When Hf2Sn2S5Se3 (space group Pm) is calculated with revPBE0, the computed widest band gap in the vicinity of the Fermi level is 1.972 eV and the computed HOMO-LUMO gap is 1.972 eV.